The (112̄3) surface plane of Rh₅Cu₃Ga₁₁ [R3m] was studied in r2SCAN meta-GGA, where its γ_surf equals 1.31 J/m².